First-principles data

cubic BaZrO3 (Pm-3m, No. 221), Pb-on-Ba substitution, 1 out of 7 / DFT (PBEsol) (remark: doubtful: the result may have an error that comes from the set-up or the analysis) / average distance from the dopant site to its 12 nearest neighbors: 2.985 Å